formula & space group & functional & ΔH$_{f}$ [eV atom⁻¹] \\
\hline
orthorhombic La$_{2}$WO$_{5}$(O$_{2}$) & Pnma & r²SCAN+rVV10 & -2.83 \\